DFT-r2SCAN predicts that an Na atom dissolved interstitially in amorphous AlN (net charge +1, mean of per-cell minimum-energy sites) (remark: this method missed its lab check; a learned potential made the glass) has a distance from Na to its nearest atom of 2.34 Å.
r2SCAN+rVV10 predicts that wurtzite Al0.75Sc0.25N:Zn (6.25% of cation sites) with compensating N vacancies (2.08% of N sites) (fully relaxed, single Al33Sc12Zn3N47 SQS) has a static permittivity perpendicular to c (at fixed strain) of 9.19 and a static permittivity along c (at fixed strain) of 11.70.
r2SCAN+rVV10 gives the reaction [CH3S]* + Hf(NMe2)4 → NMe2* + [CH3S]Hf(NMe2)3 (Hf(NMe2)4 = tetrakis(dimethylamido)hafnium) at a full inhibitor layer of methanethiol (bound by MeSH → CH3S* + ½ H2; 6.1 per nm²) on clean Cu(111) (cell footprint 1.48 nm²) (remark: an unconfirmed saddle) a Bader charge of the reacting Cu atom at the transition state of 0.23 e, a Bader charge of the reacting S atom at the transition state of -0.53 e, a Bader charge of the reacting Hf atom at the transition state of 2.37 e and a Bader charge of the reacting N atom at the transition state of -1.10 e.
PBEsol ΔSCF on r2SCAN+rVV10 geometries predicts that a surface Zn atom (bonded to 3 O and F; 2.6 Å below the surface's top heavy atom; one of 4 alike) of fluorinated wurtzite ZnO(10-10), with 11.9 F per nm² (remark: its lab check passed, but had no case like this; the surface is metastable, as it has a lower form; its calibration, in a metal, may not carry over) has a core-level Zn 2p3/2 binding energy (from the vacuum level, calibrated to one measured line) of 1027.75 eV.
DFT-HSE06 predicts that ruthenium interstitial migration in bixbyite diindium trioxide (path: the lowest for long-range travel, charge +2) (remark: a change of spin could lower the barrier; not checked against measurements) has a migration barrier of 2.38 eV and a migration volume (positive if pressure raises the barrier) of 9.6 Å³.
r2SCAN-D4//PBE0-D3(BJ) predicts that gaseous NbBr has an energy of the broken-symmetry triplet relative to the quintet of 60.2 kJ/mol.
PBE0-D3(BJ)//ωB97X-D3(BJ) predicts that dissociative electron attachment to gas-phase TiH4 yielding TiH3⁻ + H (remark: not checked against measurements) has a thermochemical threshold energy at 0 K of 1.01 eV.
r2SCAN ΔSCF predicts that an O atom (neighbours Ga at 1.83 Å (which has 4 O), Zn at 1.89 Å (4 O), Zn at 1.95 Å (4 O)) in amorphous 1:1:2 indium-gallium-zinc oxide (defect-free, melt-quenched sample 1) (remark: not checked against measurements; a learned potential made the glass) has a core-level O 1s binding-energy shift (relative to its element's mean in the defect-free film) of -0.16 eV.
rev-vdW-DF2 gives Rh2B (Pnma, orthorhombic) (remark: not checked against measurements) a harmonic enthalpy of formation at 298 K of -0.213 eV/atom.
PBEsol + Landauer transport predicts that the Σ5 (210)[001] symmetric tilt grain boundary in rock-salt TiN (remark: the same calculation in r2SCAN missed its lab check on pure metals' clean boundaries) has a specific resistance of 1.75 fΩ m², a mean electron reflection probability of 68.1 % and a Landauer conductance per area of 0.3892 ×10¹⁵ S/m².
DFT-r2SCAN gives a S_Ni substitutional defect at the Σ5 (310)[001] symmetric tilt GB in NiSi2 (fluorite) (Ni-site substitution at the site of greatest compression, GB area per solute 0.92 nm²) (remark: not checked against measurements) a segregation energy from a substitutional site in bulk NiSi2 (negative if bound) of -0.75 eV.
transition-state theory on ωB97M-V//r2SCAN+rVV10 with a CCSD(T) cluster correction gives the etch step (*O)2Si(OH)2 + HF(g) + NH3(g) → (*O)SiF(OH)2 + *OH + NH3(g) (HF breaking the Si-O back bond, with NH3 as the proton's relay) on α-quartz SiO2(0001) with a geminal silanol density of 9.7 × 10^14 OH/cm² (simulation cell with a 1.44 nm² cross-section parallel to the surface) (remark: r2SCAN+rVV10 missed its lab check on barriers; a lower path may exist; the products lie above the transition state) a log10 of the rate constant of crossing the barrier in s⁻¹ (from the adsorbed state, 25 °C) of -14.9, a log10 of the rate constant of crossing the barrier in s⁻¹ (from the adsorbed state, 250 °C) of -3.6 and a log10 of the rate constant of crossing the barrier in s⁻¹ (from the adsorbed state, 600 °C) of 2.4.
rev-vdW-DF2 predicts that Ta(CH2)(CH3)2Cl2* dissociation to Ta(CH3)2Cl2* + CH2* on TaSi2(10-12)-Si (remark: this method missed its lab check; the barrier may be far too high, as the path may not begin at the reactant's lowest pose) has an activation barrier from the adsorbed reactant of 0.91 eV.
ωB97M-V//ωB97X-D3(BJ) gives gaseous WOI2 (name: diiodooxotungsten) (remark: not checked against measurements) an adiabatic ionization energy of 8.40 eV and an adiabatic electron affinity of 2.17 eV.
HSE06 (relaxed in HSE06) predicts that N on O's site in amorphous In-Ga-Zn oxide (In:Ga:Zn = 10:1:1) (at an O site originally bonded to Ga at 1.87 Å, In at 2.19 Å, In at 2.31 Å, Fermi level at the conduction band minimum, against ½N2 and ½O2) (remark: a learned potential made the glass; not checked against measurements, and a related check on crystals missed; one site in one model) has a formation energy (charge +1) of 5.15 eV, a formation energy (charge 0) of 4.46 eV and a formation energy (charge -1) of 4.36 eV.
HISS gives regular Si–O bond near the interface between amorphous SiO2 and amorphous La2O3 on top of it (2.7 Å into the amorphous SiO2 from interface 1, total charge 0, reaction: Si-O + a free H atom → Si• + H-O) (remark: one path at one site in one model; an end point may not be fully relaxed; may include a change elsewhere in the stack; the path dips below its end; not checked against measurements) an energy of the final state relative to the neutral site alone and a free H atom of 0.07 eV.
PBEsol (partly with r2SCAN force constants) + T-matrix and Boltzmann transport gives iron substituting for gallium in ZB gallium monoarsenide (neutral charge state, spin magnetic moment 5 μ_B) (remark: the same calculation in r2SCAN missed its lab check; leaves out scattering by the defect's spin or reorientation; the change in the bonds probably reaches beyond the atoms calculated) a threshold defect concentration (lowering the lattice thermal conductivity at 300 K by 10%) of 4.4e+19 cm⁻³ and a threshold defect concentration (lowering the lattice thermal conductivity at 300 K by 50%) of 6.5e+20 cm⁻³.
transition-state theory with Eckart tunneling on PW6B95-D3(BJ)//ωB97X-D3(BJ) gives the gas-phase silylation WF6 + SiHCl3 → W(SiCl3)F5 + HF (remark: not checked against measurements) a log10 of the rate constant in cm³ molecule⁻¹ s⁻¹ (100 °C, high-pressure limit) of -45.5, a log10 of the rate constant in cm³ molecule⁻¹ s⁻¹ (200 °C, high-pressure limit) of -39.0, a log10 of the rate constant in cm³ molecule⁻¹ s⁻¹ (300 °C, high-pressure limit) of -34.7 and a log10 of the rate constant in cm³ molecule⁻¹ s⁻¹ (400 °C, high-pressure limit) of -31.6.
optB88-vdW//r2SCAN+rVV10 gives the reaction Mo(CO)6 → Mo(CO)5* + CO* on bare NiAl(110) (0.92 nm² cell) (remark: r2SCAN+rVV10 missed its lab check on barriers) an activation barrier (from the adsorbed state) of 0.02 eV and a transition-state energy (relative to the separated reactants) of -0.37 eV.
DFT (LDA) gives P21/c ZrO2 with 18.8% of the cations replaced by Tm, charge-balanced by O vacancies at 4.69% site concentration (fully relaxed, single Zr26Tm6O61 SQS) (remark: not checked against measurements; the monoclinic phase is strongly distorted) a mean optical permittivity of 5.04.
DFT-HSE06 predicts that interstitial O in amorphous Ga2O3 (at a site where it rests at charge 0 as a peroxide ion, with O bonded to Ga at 1.97 Å, Ga at 1.98 Å, and O bonded to Ga at 1.94 Å, Ga at 1.95 Å) (remark: a learned potential made the glass; not checked against measurements, and a related check on crystals missed; the RPA puts such levels lower in energy; one site in one model) has a transition level below conduction band (0/-2) of 1.57 eV.
PBEsol + Boltzmann transport with a constant mean free path gives AuBe5-type LuCu5 (r2SCAN-optimized geometry) (remark: the same calculation in r2SCAN missed its lab check) an apparent carrier density from the size of the mean Hall coefficient at 295 K of 6.28 ×10²² cm⁻³ and a Hall mobility at 295 K per nm of mean free path of 0.688 cm²/(V s).
r2SCAN+rVV10 gives polar orthorhombic (Pca21) HfO2 with La on 12.5% of the cation sites and compensating vacancies on 3.12% of the O sites (stress-free, one quasi-random Hf28La4O62 cell, lowest unconstrained path found for polarization reversal in 32 formula units) a volume per cation site (at the transition state) of 34.69 Å³ and a calculated band gap (at the transition state) of 3.89 eV.
scalar-relativistic r2SCAN predicts that a two-atom system of uncharged S and Ba in free space (lowest electronic state found, head-on collision, vs. center-of-mass energy) (remark: not checked against measurements) has a distance of closest approach (at 1 eV) of 1.873 Å, a distance of closest approach (at 3 eV) of 1.808 Å, a distance of closest approach (at 10 eV) of 1.652 Å, a distance of closest approach (at 30 eV) of 1.428 Å, a distance of closest approach (at 100 eV) of 1.135 Å and a distance of closest approach (at 300 eV) of 0.844 Å.
DFT-r2SCAN gives an O atom (bonded to 2 Ga and 1 Zn; 2.79 Å from the defect) at interstitial H (charge -1; as H on metal; nearest metals Ga at 1.6 Å, Ga at 2.2 Å, Ga at 3.2 Å, Ga at 3.3 Å and In at 3.4 Å) in amorphous 1:4:1 indium-gallium-zinc oxide (remark: not checked against measurements; a learned potential made the glass; usually not the lowest form at this charge; includes a lasting rearrangement of the glass; without the cell's charged background, about 0.2 eV higher per unit of positive charge; with the core hole its sign may differ) an initial-state O 1s binding-energy shift (relative to its element's mean in the defect-free film) of 0.36 eV and an initial-state O 1s binding-energy shift (relative to the same atom without the defect) of 0.34 eV.
RPBE on rescaled r2SCAN geometries (VASP) predicts that Pt_Ru at the (111) intrinsic stacking fault in Ru (elemental ruthenium) (Fm-3m, cubic) (remark: not checked against measurements) has a segregation energy (on the site nearest the fault plane, negative if bound) of 0.413 eV and a segregation energy (on the lowest site near the fault, negative if bound) of -0.027 eV.
PBE0-D3(BJ) gives the gas-phase reaction Hf(NMe2)3(iPr-amd) → Hf(NMe2)3 + iPr-amd (iPr-amd: N,N'-diisopropylacetamidinato) (remark: not checked against measurements) a bond dissociation enthalpy at 298 K of 461.6 kJ/mol and a reaction entropy at 298 K and 1 bar of 226 J/(mol K).
DFT-HSE06 predicts that Si_In with added H near the a-HfO2/a-In2O3 interface (d_int = 3.1 Å (in a-In2O3, from interface #1)) (remark: one site in one model; includes a wider rearrangement of the stack; not checked against measurements) has a passivation reaction energy (negative if exothermic) exchanging atoms with H2 molecules (Fermi level at mid-gap of amorphous In2O3) of -2.33 eV.
PBEsol on rescaled r2SCAN geometries gives boron interstitial migration in Ti (titanium) (P63/mmc, hexagonal) (remark: the same calculation in r2SCAN missed its lab check on diffusivities) a migration barrier for diffusion in three dimensions (without zero-point energy) of 1.24 eV and a migration barrier for diffusion in three dimensions (with zero-point energy from r2SCAN) of 1.20 eV.
DFT-r2SCAN gives F on O's site in amorphous In-Ga oxide (In:Ga = 3:1) (mean over sites) (remark: a learned potential made the glass; not checked against measurements) a reaction energy of filling the O vacancy (negative if favourable) (from ½F2, charge +2 when empty and +1 when filled, Fermi level at the conduction band minimum) of -4.07 eV.
transition-state theory with Eckart tunneling on ωB97M-V//ωB97X-D3(BJ) gives the gas-phase oxidative-addition pathway from RhCl(PF3) + SiH4 to RhH(SiH3)Cl(PF3) (remark: this method missed its lab check on rates; needs a change of spin, so may be far slower; may be far slower at low pressure; a path in another spin may be far faster) a log10 of the reaction probability per collision (100 °C, triplet path, high-pressure limit) of -12.3, a log10 of the reaction probability per collision (200 °C, triplet path, high-pressure limit) of -10.3, a log10 of the reaction probability per collision (300 °C, triplet path, high-pressure limit) of -9.1 and a log10 of the reaction probability per collision (400 °C, triplet path, high-pressure limit) of -8.1.
DFT-HSE06 gives the ruthenium interstitial in ZrO2 (zirconium(IV) oxide) (P42/nmc, tetragonal) (remark: a lower state may be missing; less sure for a partly filled d or f shell; the host's gap may be too narrow; this method missed its lab check) a transition level above valence band (+3/+2) of 2.22 eV, a transition level below conduction band (+3/+2) of 3.51 eV, a transition level above valence band (+2/0) of 4.36 eV and a transition level below conduction band (+2/0) of 1.38 eV.